Computed values

Task: estimate the r2SCAN result for hexagonal CoIr$_3$ (P6$_3$/mmc).
Answer: real permittivity ε′ at 633 nm -11 and imaginary part of the dielectric function at 633 nm 41

Task: estimate the r2SCAN result for ZrZn12 (I4/mmm).
Answer: real permittivity ε′ at 633 nm 8.6 and imaginary part of the dielectric function at 633 nm 26

Task: estimate the r²SCAN+rVV10 result for monoclinic Y$_5$Te$_5$S$_2$ (C2/m).
Answer: real permittivity ε′ at 633 nm 8.4 and imaginary part of the dielectric function at 633 nm 1.4

Q: What does r2SCAN give for La2Pt3AuZn4 (P-4m2)?
A: The real permittivity ε′ at 633 nm is -7.2 and the imaginary part of the dielectric function at 633 nm is 12.

Task: estimate the r2SCAN result for rhombohedral Ca$_3$Mg$_2$Ni$_7$ (R$\bar{3}$m).
Answer: real permittivity ε′ at 633 nm -6.8 and imaginary part of the dielectric function at 633 nm 16

Q: What does r2SCAN give for La12YAl3 (P4/mmm)?
A: The real permittivity ε′ at 633 nm is -15 and the imaginary part of the dielectric function at 633 nm is 26.

Task: estimate the r2SCAN result for tetragonal YPd$_8$Cu$_4$ (I4/mmm).
Answer: real permittivity ε′ at 633 nm -3.1 and imaginary part of the dielectric function at 633 nm 21

Task: estimate the r²SCAN+rVV10 result for tetragonal Ba$_2$Sc$_2$Sb$_2$S (I4/mmm).
Answer: real permittivity ε′ at 633 nm 7.5 and imaginary part of the dielectric function at 633 nm 8.3

Q: What does r2SCAN give for orthorhombic Y$_6$Rh$_2$Ge (Immm)?
A: The real permittivity ε′ at 633 nm is 2.0 and the imaginary part of the dielectric function at 633 nm is 19.

Task: estimate the r2SCAN result for monoclinic Cu$_8$Zn$_2$Ga (C2/m).
Answer: real permittivity ε′ at 633 nm -15 and imaginary part of the dielectric function at 633 nm 2.9

Task: estimate the r2SCAN result for Ti2Co (Cmcm).
Answer: real permittivity ε′ at 633 nm 2.1 and imaginary part of the dielectric function at 633 nm 26

Task: estimate the r2SCAN result for hexagonal TiCrB$_4$ (P6/mmm).
Answer: real permittivity ε′ at 633 nm 1.6 and imaginary part of the dielectric function at 633 nm 22

Q: What does r2SCAN give for SrCa4Rh (Immm)?
A: The real permittivity ε′ at 633 nm is -5.8 and the imaginary part of the dielectric function at 633 nm is 5.5.

Task: estimate the r2SCAN result for tetragonal YPd$_6$Ge (P4/mmm).
Answer: real permittivity ε′ at 633 nm 4.8 and imaginary part of the dielectric function at 633 nm 29

Task: estimate the r2SCAN result for orthorhombic HfPd$_3$Au$_2$ (Cmmm).
Answer: real permittivity ε′ at 633 nm 4.5 and imaginary part of the dielectric function at 633 nm 23

Q: What does r²SCAN+rVV10 give for YSn2Se4 (Cmcm)?
A: The real permittivity ε′ at 633 nm is 15 and the imaginary part of the dielectric function at 633 nm is 6.8.

Q: What does r2SCAN give for tetragonal Pd$_2$AgGa$_2$ (P4/mbm)?
A: The real permittivity ε′ at 633 nm is 0.42 and the imaginary part of the dielectric function at 633 nm is 16.

Task: estimate the r2SCAN result for hexagonal Nb$_4$InC$_2$O (P$\bar{6}$m2).
Answer: real permittivity ε′ at 633 nm -0.09 and imaginary part of the dielectric function at 633 nm 18

Task: estimate the r2SCAN result for orthorhombic CaLa$_2$PdPt$_2$Sn$_3$ (Amm2).
Answer: real permittivity ε′ at 633 nm -3.4 and imaginary part of the dielectric function at 633 nm 19

Task: estimate the r2SCAN result for tetragonal NdMgSn (I4/mmm).
Answer: real permittivity ε′ at 633 nm 5.6 and imaginary part of the dielectric function at 633 nm 15

Task: estimate the r2SCAN result for Pt2Sn3 (P63/mmc).
Answer: real permittivity ε′ at 633 nm -2.3 and imaginary part of the dielectric function at 633 nm 23

Task: estimate the r2SCAN result for MnGe2 (I4/mcm).
Answer: real permittivity ε′ at 633 nm 5.0 and imaginary part of the dielectric function at 633 nm 26

Task: estimate the r2SCAN result for orthorhombic Ag$_2$In$_8$Ga$_3$ (Cmmm).
Answer: real permittivity ε′ at 633 nm -34 and imaginary part of the dielectric function at 633 nm 22

Task: estimate the r2SCAN result for rhombohedral AgAu$_8$Zn$_6$ (R$\bar{3}$).
Answer: real permittivity ε′ at 633 nm -22 and imaginary part of the dielectric function at 633 nm 14

Q: What does r2SCAN give for cubic CuZnGa (F$\bar{4}$3m)?
A: The real permittivity ε′ at 633 nm is -18 and the imaginary part of the dielectric function at 633 nm is 8.6.

Task: estimate the r2SCAN result for triclinic AgInSn (P1).
Answer: real permittivity ε′ at 633 nm -23 and imaginary part of the dielectric function at 633 nm 27

Task: estimate the r2SCAN result for Ti3Ni7As4 (C2/m).
Answer: real permittivity ε′ at 633 nm 2.8 and imaginary part of the dielectric function at 633 nm 25

Q: What does r2SCAN give for Y3RhAg2In3 (P-62m)?
A: The real permittivity ε′ at 633 nm is 0.76 and the imaginary part of the dielectric function at 633 nm is 23.

Q: What does r2SCAN give for tetragonal Cu$_4$ScTe$_4$ (I$\bar{4}$2m)?
A: The real permittivity ε′ at 633 nm is 11 and the imaginary part of the dielectric function at 633 nm is 0.79.

Task: estimate the r2SCAN result for BaNiSn2 (R-3m).
Answer: real permittivity ε′ at 633 nm 3.9 and imaginary part of the dielectric function at 633 nm 8.4

Q: What does r2SCAN give for tetragonal Rb$_3$Pa$_2$H$_2$O$_5$ (I4/mmm)?
A: The real permittivity ε′ at 633 nm is 3.7 and the imaginary part of the dielectric function at 633 nm is 0.03.

Task: estimate the r2SCAN result for rhombohedral Hf$_5$Sn$_2$C$_3$ (R$\bar{3}$m).
Answer: real permittivity ε′ at 633 nm 3.2 and imaginary part of the dielectric function at 633 nm 18